{"formula": "Zn₈N₄H₃F", "sg": "C222", "xc": "HSE06", "average distance from H to its 4 nearest neighbors [Å]": 2.043}